{"formula": "monoclinic La3YLu2Sb3Bi3", "sg": "Cm, no. 8", "xc": "optB88-vdW", "remark": "doubtful: it includes the strain energy of another functional's geometry", "energy of mixing ΔE_mix (reference states: LaYSbBi and LaLuSbBi, both in space group R3m) [meV/atom]": 0.770}